DFT results

Ru (space group P6_3/mmc, hexagonal), impurity-diffusion jump of one rhodium atom into a neighboring ruthenium vacancy, hop length 2.7 Å, hop vector (1, 1, 0) in units of the lattice vectors a, b, c
functional: RPBE + a wind-force scattering model
remark: the same calculation in r2SCAN missed its lab check; the calculated sign isn't robust; its sign is often wrong in transition metals
electron-wind coefficient K, the wind's effective charge times the resistivity (negative if pushed along the electron flow) (current along the jump): 13 μΩ cm

single Ti atom on unsupported graphene with a six-carbon hole (one ring) functionalized with H, one per rim atom on all 6 rim atoms
functional: RPBE on r²SCAN+rVV10 geometries
remark: the same calculation in r2SCAN+rVV10 missed its lab check
energy relative to the free atom (at the transition state for passing through): -0.35 eV
energy relative to an adatom on the pristine sheet (at the transition state for passing through): 0.77 eV